Calculated properties

SiZrCN (R3m, rhombohedral) by PBEsol -> E_form -0.54 eV per atom
CuGaTeS (Cc) by PBEsol -> E_form -0.40 eV per atom
FePdPt2 (P4/mmm, tetragonal) by LAK (remark: doubtful: it includes the strain energy of another functional's geometry) -> E_form -0.26 eV per atom
Al6BAs7 (R3m, rhombohedral) by r2SCAN+D3(BJ)-ATM -> E_form -0.43 eV per atom
NaRh3B (P6/mmm, hexagonal) by r2SCAN -> E_form -0.09 eV per atom
Ta2NbAl9 (Fmmm) by optB88-vdW -> E_form -0.36 eV per atom
CoIn4 (Pm-3m) by r2SCAN -> E_form 0.08 eV per atom
NbRhAl2 (P4/mmm, tetragonal) by LDA -> E_form -0.68 eV per atom